First-principles data

## Tl₂SiS₃ (space group P1̄, No. 2)
r2SCAN+rVV10 and r2SCAN results
phonon frequency ω of the mode with the highest Raman intensity: 404 cm⁻¹
percentage contribution of the strongest mode to the total integrated Raman intensity: 28
scattering efficiency per unit path length and solid angle of the strongest Raman peak: 1200 ×10⁻⁹ per cm per sr
spectrally integrated Raman efficiency (all bands): 4300 ×10⁻⁹ per cm per sr
mean optical dielectric constant: 6.28

## C15 YbCo₂
r²SCAN results
phonon frequency ω of the mode with the highest Raman intensity: 122 cm⁻¹

## MgZn7O8 (space group Cm)
r²SCAN results
phonon frequency ω of the mode with the highest Raman intensity: 97 cm⁻¹
percentage contribution of the strongest mode to the total integrated Raman intensity: 17
scattering efficiency per unit path length and solid angle of the strongest Raman peak: 10 ×10⁻⁹ per cm per sr
spectrally integrated Raman efficiency (all bands): 60 ×10⁻⁹ per cm per sr
mean optical dielectric constant: 4.06

## Sr₂CaO₃ (space group P3̄m1, No. 164)
r²SCAN results
phonon frequency ω of the mode with the highest Raman intensity: 460 cm⁻¹
percentage contribution of the strongest mode to the total integrated Raman intensity: 77
scattering efficiency per unit path length and solid angle of the strongest Raman peak: 3.4 ×10⁻⁹ per cm per sr
spectrally integrated Raman efficiency (all bands): 4.4 ×10⁻⁹ per cm per sr
mean optical dielectric constant: 3.53

## α-Pb₃V₂O₈
r²SCAN results
phonon frequency ω of the mode with the highest Raman intensity: 846 cm⁻¹
percentage contribution of the strongest mode to the total integrated Raman intensity: 23
scattering efficiency per unit path length and solid angle of the strongest Raman peak: 570 ×10⁻⁹ per cm per sr
spectrally integrated Raman efficiency (all bands): 2500 ×10⁻⁹ per cm per sr
mean optical dielectric constant: 5.00

## NaTa₃O₈ (space group Ibam, No. 72)
r²SCAN results
phonon frequency ω of the mode with the highest Raman intensity: 73 cm⁻¹
percentage contribution of the strongest mode to the total integrated Raman intensity: 32
scattering efficiency per unit path length and solid angle of the strongest Raman peak: 480 ×10⁻⁹ per cm per sr
spectrally integrated Raman efficiency (all bands): 1500 ×10⁻⁹ per cm per sr
mean optical dielectric constant: 5.18

## Zn₂GeS₄ (space group I4̄2m, No. 121)
r²SCAN results
phonon frequency ω of the mode with the highest Raman intensity: 368 cm⁻¹
percentage contribution of the strongest mode to the total integrated Raman intensity: 41
scattering efficiency per unit path length and solid angle of the strongest Raman peak: 810 ×10⁻⁹ per cm per sr
spectrally integrated Raman efficiency (all bands): 2000 ×10⁻⁹ per cm per sr
mean optical dielectric constant: 5.45

## IrSbTe (space group P2₁3, No. 198)
r²SCAN results
phonon frequency ω of the mode with the highest Raman intensity: 183 cm⁻¹
percentage contribution of the strongest mode to the total integrated Raman intensity: 81
scattering efficiency per unit path length and solid angle of the strongest Raman peak: 11000 ×10⁻⁹ per cm per sr
spectrally integrated Raman efficiency (all bands): 13000 ×10⁻⁹ per cm per sr
mean optical dielectric constant: 17.83

## Be2SeS (space group P-4m2)
r²SCAN results
phonon frequency ω of the mode with the highest Raman intensity: 528 cm⁻¹
percentage contribution of the strongest mode to the total integrated Raman intensity: 47
scattering efficiency per unit path length and solid angle of the strongest Raman peak: 110 ×10⁻⁹ per cm per sr
spectrally integrated Raman efficiency (all bands): 230 ×10⁻⁹ per cm per sr
mean optical dielectric constant: 5.27

## Cu2ZnSiSe4 (space group I-4)
r²SCAN results
phonon frequency ω of the mode with the highest Raman intensity: 213 cm⁻¹
percentage contribution of the strongest mode to the total integrated Raman intensity: 40
scattering efficiency per unit path length and solid angle of the strongest Raman peak: 6100 ×10⁻⁹ per cm per sr
spectrally integrated Raman efficiency (all bands): 15000 ×10⁻⁹ per cm per sr
mean optical dielectric constant: 8.36

## Ba₃V₄O₁₃ (space group C2/c, No. 15)
r²SCAN results
phonon frequency ω of the mode with the highest Raman intensity: 968 cm⁻¹
percentage contribution of the strongest mode to the total integrated Raman intensity: 22
scattering efficiency per unit path length and solid angle of the strongest Raman peak: 190 ×10⁻⁹ per cm per sr
spectrally integrated Raman efficiency (all bands): 860 ×10⁻⁹ per cm per sr
mean optical dielectric constant: 3.32

## VSe (space group P6₃/mmc, No. 194)
r2SCAN and PBEsol results
phonon frequency ω of the mode with the highest Raman intensity: 173 cm⁻¹

## Cu3PO4 (space group P-3m1)
r²SCAN results
phonon frequency ω of the mode with the highest Raman intensity: 78 cm⁻¹
percentage contribution of the strongest mode to the total integrated Raman intensity: 36
scattering efficiency per unit path length and solid angle of the strongest Raman peak: 720 ×10⁻⁹ per cm per sr
spectrally integrated Raman efficiency (all bands): 2000 ×10⁻⁹ per cm per sr
mean optical dielectric constant: 4.66

## NdSbO₄ (space group P2₁/c, No. 14)
r²SCAN results
phonon frequency ω of the mode with the highest Raman intensity: 720 cm⁻¹
percentage contribution of the strongest mode to the total integrated Raman intensity: 22
scattering efficiency per unit path length and solid angle of the strongest Raman peak: 150 ×10⁻⁹ per cm per sr
spectrally integrated Raman efficiency (all bands): 660 ×10⁻⁹ per cm per sr
mean optical dielectric constant: 4.14

## Al₄GeO₈ (space group C2/m, No. 12)
r²SCAN results
phonon frequency ω of the mode with the highest Raman intensity: 910 cm⁻¹
percentage contribution of the strongest mode to the total integrated Raman intensity: 23
scattering efficiency per unit path length and solid angle of the strongest Raman peak: 13 ×10⁻⁹ per cm per sr
spectrally integrated Raman efficiency (all bands): 56 ×10⁻⁹ per cm per sr
mean optical dielectric constant: 3.03

## YSc3O6 (space group P21/m)
r²SCAN results
phonon frequency ω of the mode with the highest Raman intensity: 267 cm⁻¹
percentage contribution of the strongest mode to the total integrated Raman intensity: 11
scattering efficiency per unit path length and solid angle of the strongest Raman peak: 49 ×10⁻⁹ per cm per sr
spectrally integrated Raman efficiency (all bands): 450 ×10⁻⁹ per cm per sr
mean optical dielectric constant: 4.51

## La₂Bi₂Ti₃O₁₂ (space group Fmm2, No. 42)
r²SCAN results
phonon frequency ω of the mode with the highest Raman intensity: 248 cm⁻¹
percentage contribution of the strongest mode to the total integrated Raman intensity: 19
scattering efficiency per unit path length and solid angle of the strongest Raman peak: 510 ×10⁻⁹ per cm per sr
spectrally integrated Raman efficiency (all bands): 2600 ×10⁻⁹ per cm per sr
mean optical dielectric constant: 5.73

## Cu2GaAlSe2S2 (space group C2)
r²SCAN results
phonon frequency ω of the mode with the highest Raman intensity: 229 cm⁻¹
percentage contribution of the strongest mode to the total integrated Raman intensity: 29
scattering efficiency per unit path length and solid angle of the strongest Raman peak: 2300 ×10⁻⁹ per cm per sr
spectrally integrated Raman efficiency (all bands): 7900 ×10⁻⁹ per cm per sr
mean optical dielectric constant: 7.32

## BaBiO(BO₃) (space group Pnma, No. 62)
r²SCAN results
phonon frequency ω of the mode with the highest Raman intensity: 227 cm⁻¹
percentage contribution of the strongest mode to the total integrated Raman intensity: 28
scattering efficiency per unit path length and solid angle of the strongest Raman peak: 320 ×10⁻⁹ per cm per sr
spectrally integrated Raman efficiency (all bands): 1100 ×10⁻⁹ per cm per sr
mean optical dielectric constant: 3.83

## MgCd₂Se₂S (space group Cmc2₁, No. 36)
r2SCAN+rVV10 and r2SCAN results
phonon frequency ω of the mode with the highest Raman intensity: 148 cm⁻¹
percentage contribution of the strongest mode to the total integrated Raman intensity: 18
scattering efficiency per unit path length and solid angle of the strongest Raman peak: 69 ×10⁻⁹ per cm per sr
spectrally integrated Raman efficiency (all bands): 370 ×10⁻⁹ per cm per sr
mean optical dielectric constant: 5.25

## GaVO₄ (space group Cmcm, No. 63)
r²SCAN results
phonon frequency ω of the mode with the highest Raman intensity: 949 cm⁻¹
percentage contribution of the strongest mode to the total integrated Raman intensity: 41
scattering efficiency per unit path length and solid angle of the strongest Raman peak: 400 ×10⁻⁹ per cm per sr
spectrally integrated Raman efficiency (all bands): 980 ×10⁻⁹ per cm per sr
mean optical dielectric constant: 4.14

## WMo2Se4S2 (space group P3m1)
r2SCAN+rVV10 and r2SCAN results
phonon frequency ω of the mode with the highest Raman intensity: 248 cm⁻¹
percentage contribution of the strongest mode to the total integrated Raman intensity: 54
scattering efficiency per unit path length and solid angle of the strongest Raman peak: 2300 ×10⁻⁹ per cm per sr
spectrally integrated Raman efficiency (all bands): 4200 ×10⁻⁹ per cm per sr
mean optical dielectric constant: 11.58

## Sr₃B₂N₄ (space group Pm3̄m, No. 221)
r²SCAN results
phonon frequency ω of the mode with the highest Raman intensity: 1114 cm⁻¹
percentage contribution of the strongest mode to the total integrated Raman intensity: 34
scattering efficiency per unit path length and solid angle of the strongest Raman peak: 91 ×10⁻⁹ per cm per sr
spectrally integrated Raman efficiency (all bands): 270 ×10⁻⁹ per cm per sr
mean optical dielectric constant: 3.88

## La₂CuSbS₅ (space group Ima2, No. 46)
r²SCAN results
phonon frequency ω of the mode with the highest Raman intensity: 332 cm⁻¹
percentage contribution of the strongest mode to the total integrated Raman intensity: 16
scattering efficiency per unit path length and solid angle of the strongest Raman peak: 6000 ×10⁻⁹ per cm per sr
spectrally integrated Raman efficiency (all bands): 37000 ×10⁻⁹ per cm per sr
mean optical dielectric constant: 9.72